Li2HfO3 in C2/c by r²SCAN -> bulk modulus K 114 GPa
Sn(CO₃)₂ (tin(IV) carbonate) in P2₁/c by r²SCAN -> volume 11.3 A^3/atom
Mg₁₅PtO₁₆ (magnesium platinum oxide) in P4₂/mmc, (201) face by r²SCAN (remark: perhaps lowered by a distortion) -> surface energy 0.14 J/m2
Ti4Hg4C3 in P-3m1 by r²SCAN -> total magnetic moment per atom 0.00 μB per atom
Li2HgCl4 in Fd-3m by r²SCAN -> modulus of rigidity 8 GPa, E-modulus 23 GPa
ZnSCl₂ in R3 by HSE -> computed band-gap energy 3.77 eV
Fe2CoRhPd in I4mm by r²SCAN -> volume 13.0 A^3/atom
Fe-Rh-Zn compound FeRh₂Zn in Fm3̄m, (331) face by r²SCAN -> work function 4.49 eV
K₂Ge₂O₅ (potassium digermanate) in P2₁/c, (001) face by r²SCAN -> surface energy 0.28 J/m2
Ti₂CoNiSb₂ (titanium cobalt nickel antimonide) in P4̄m2, (001) face, no spin by r²SCAN -> surface energy 1.61 J/m2
Ni(NO₃)₂ (nickel nitrate) in P1̄ by r²SCAN+U+rVV10 -> total magnetic moment per atom 0.22 μB per atom
Hf₃Ni₃Sb₄ (hafnium nickel antimonide) in I4̄3d by r²SCAN -> formation energy per atom -0.60 eV atom⁻¹